Simulation summary

At the rev-vdW-DF2 level, RhH on Si-terminated RhSi(011) (MnP prototype, axes b < a < c) shows a nearest-neighbour Rh_ads–Si_surf distance of 2.23 Å, a shortest bond from adsorbate Rh to surface Rh of 2.69 Å, a nearest-neighbour H_ads–Rh_surf distance of 1.95 Å and a d_Rh–H of the adsorbed species of 1.69 Å.